According to scalar-relativistic r²SCAN, a free pair of neutral carbon and arsenic atoms (lowest electronic state found, spin-unrestricted) has an expectation value of S² (0.9 Å apart) of 0.76, an expectation value of S² (1 Å apart) of 0.76, an expectation value of S² (1.1 Å apart) of 0.76, an expectation value of S² (1.2 Å apart) of 0.76, an expectation value of S² (1.3 Å apart) of 0.76 and an expectation value of S² (1.4 Å apart) of 0.77.

At the PBEsol on r²SCAN+rVV10 geometries level, a short-circuited capacitor of tetragonal P4mm BaTiO₃(001) with Ir-terminated IrAl(001) electrodes (16 cation planes thick, ending in TiO2 below and BaO above, CsCl-type IrAl strained to fit the film, abrupt single-domain model, at the top electrode) (remark: the same calculation in r2SCAN+rVV10 missed its lab check; the electrode is strained by up to 6.2%; a band edge may be pinned at the Fermi level; carriers spilled into the film in r2SCAN+rVV10, so barriers and fields reflect a pinned band edge, not the interface; includes any change in the interface's bonding) shows a change in the electron barrier on polarization switching (pointing away from the electrode minus toward it) of -0.85 eV.

According to r²SCAN+rVV10//rev-vdW-DF2, surface-bound Si(CH₃)₂(OC(CH₃)(CHC(CH₃)(O))) on Mo(110) (remark: the same calculation in rev-vdW-DF2 missed its lab check) has a formation energy (against CH4(g), H2O(g), SiH4(g) and H2(g)) of 2.16 eV.

At the ωB97M-V/SMD//B3LYP-D4 level, the second intermediate in the aqueous cleavage of the W-O bond of WO2(OH)-OWO2OH (a cluster model of WO3) by F⁻ (3 further explicit waters, etchant at 1 mol/L, a path on which the metal first binds the new group; at this point: with the bond whole and a new group other than water on the metal) shows a W-O Wiberg bond order (bond to the leaving group) of 0.20, an intrinsic atomic orbital charge on the central W of 2.09 e, an intrinsic atomic orbital charge on the leaving O of -0.83 e and a W-F Wiberg bond order (new bond) of 0.56.